DFT results

zircon-type LuVO4 (I41/amd) by r2SCAN -> ΔHf -3.25 eV/atom
KZn4(BO3)3 (P2/c) by vdW-DF3-opt2 -> ΔHf -2.07 eV/atom
Nd10OSe14 (I4_1/acd) by HSE06+D3 -> ΔHf -2.35 eV/atom
Pd2ZrGa (Fm-3m) by HSE06 -> ΔHf -0.86 eV/atom
CdI2-type VCl2 by PBEsol -> ΔHf -1.22 eV/atom; vs experiment: formation enthalpy -110 kcal/mol (CdI2 type, 298 K)
rock salt TaC by PBE -> ΔHf -0.59 eV/atom; vs experiment: formation enthalpy -144.63 kJ/mol, or -0.74948 eV/atom (298 K)
monoclinic WO3 (P2_1/c) by PBE+D3 (remark: D3 may have made this false) -> ΔHf -2.16 eV/atom; vs experiment: formation enthalpy -200.84 kcal/mol (298 K, yellow form)
NiPS3 (C2/m) by PBEsol -> ΔHf -0.29 eV/atom
LuCo3 (R-3m) by r²SCANh -> ΔHf -0.11 eV/atom
Cd4As2I3 (Pa-3) by PBE -> ΔHf -0.37 eV/atom
USi3 (Pm-3m) by OFR2 -> ΔHf -0.30 eV/atom; vs experiment: formation enthalpy -31.6 kcal/mol (298 K)
Cs2CdGe3S8 (P2_12_12_1) by rVV10 -> ΔHf -0.73 eV/atom
Nb2AlC MAX phase (P6_3/mmc) by SCAN -> ΔHf -0.59 eV/atom
LiBH4 (Pnma) by SCAN -> ΔHf -0.39 eV/atom; vs experiment: formation enthalpy -194 kJ/mol
vysotskite (PdS) (P42/m) by r²SCAN0 -> ΔHf -0.61 eV/atom; vs experiment: formation enthalpy -75 kJ/mol, or -0.389 eV/atom
rock-salt LiBr (Fm-3m) by r²SCAN+D3 -> ΔHf -1.76 eV/atom; vs experiment: formation enthalpy -83.7 kcal/mol (single crystal, 298 K)